Calculated properties

At the transition-state theory on r2SCAN+rVV10 level, the reaction Mo(MeCp)(CO)2(NO) → O* + C8H7MoNO2* (Mo(MeCp)(CO)2(NO) = dicarbonyl(methylcyclopentadienyl)(nitrosyl)molybdenum) at a full inhibitor layer of aniline (bound by aniline → C6H6N* + ½ H2; 4.5 per nm²), less one molecule per cell, on pristine TiN(100) (10 Pa gas pressure, 1.78 nm² cell) (remark: not checked against measurements; from a constrained structure, not a true saddle; the top may be a constrained point on the way into the layer; with estimated vibrations) shows a lg of the reactive collision probability at the surface at 250 °C of -5.6.
At the transition-state theory on HSE06-D3(BJ)//r2SCAN+rVV10 level, the reaction Ru(PhEt)(Et-chd) → Ru(PhEt)* + Et-chd (Ru(PhEt)(Et-chd) = (1-ethyl-1,4-cyclohexadiene)(ethylbenzene)ruthenium) on a-SiO$_{2}$ (F coverage: 4.1 nm⁻²) (10 Pa gas pressure, 1.45 nm² cell) (remark: r2SCAN+rVV10 missed its lab check on sticking probabilities; a higher saddle may lie on the way; a lower path may exist; a structure isn't fully relaxed; an unconfirmed saddle; an upper limit; one patch of a glass that a learned potential made; the slab has a lower form) shows a lg of the reactive collision probability at the surface at 250 °C of -24.3.